When a surface Si atom (bonded to F and 2 Si, and to N of the adsorbate; 1.3 Å below the adsorbate-free surface's top heavy atom) beside intact adsorbed SiMe3(NMe2) on Si(100)-(2×1), with one F on each dimer atom (coverage 0.85 per nm²) is calculated with HSE06 ΔSCF on r2SCAN+rVV10 geometries (remark: its lab check passed, but had no case like this), the core-level Si 2p3/2 binding energy (from the vacuum level of the adsorbate-free surface, calibrated to one measured line) is 107.22 eV and the core-level Si 2p3/2 binding-energy shift (relative to the substrate's own line) is 1.50 eV.

We ran harmonic transition-state theory on rev-vdW-DF2 on Ru–ring bond cleavage in adsorbed Ru(cyclo[CCHCHCHCH]) on Ru(0001), giving Ru* and cyclo[CCHCHCHCH]* (remark: this method missed its lab check on barriers) and found that its log10 of the forward rate constant in s⁻¹ (200 °C) is 4.9, its log10 of the forward rate constant in s⁻¹ (300 °C) is 6.3, its log10 of the forward rate constant in s⁻¹ (400 °C) is 7.4 and its log10 of the backward rate constant in s⁻¹ (300 °C, per site at unit coverages) is 9.9.